Crystal; Symmetry; Case; Theory; Remark; Result
NiAu2Zn; P4/mmm; neutral Zn vacancy, 32-atom cell; N12; doubtful; density of states within about 0.4 eV of the Fermi level 0.473 states/eV per atom
calcium orthotellurate; P2_1/c, monoclinic; Cd_Ca (6-fold site), site fraction 1/12; DFT-HSE06; -; "calculated widest gap near the Fermi level 4.930 eV; calculated gap between filled and empty levels 4.930 eV"
calcium metagermanate perovskite(001) slab; Pnma, orthorhombic; 10.5 Å thick; DFT-PBEsol; -; calculated band gap 1.7 eV
ScBi3S6; P2_1/m, monoclinic; Bi_Sc^{0}, vs. pure elements, 40 atoms/cell; DFT-PBEsol; -; formation energy 3.5 eV
Hg4Zn3Te7; Cm; neutral Te vacancy (site 2 of 7), 42-atom cell; HISS; -; "calculated widest gap near the Fermi level 0.735 eV; calculated gap between filled and empty levels 0.735 eV"
La2OSe2; Cmc21; (100) surface, 8.3 Å film; DFT (LDA); doubtful: it includes the strain energy of another functional's geometry; surface energy 1.0 J/m²
alpha-ruthenium(III) iodide; R-3, rhombohedral; two-dimensional (2D) nanosheet, 2 monolayers; r2SCAN+rVV10+SOC; -; density of states within about 0.2 eV of the Fermi level 0.957 states/eV per atom
Au4Cu5Zn; -; thin film exposing the (100) face, ≈13-Å-thick layer with the outermost Au substituted by Hg, indices in the ordered crystal's lattice basis; DFT-HSE06; doubtful; density of states within about 0.2 eV of the Fermi level 0.185 states/eV per atom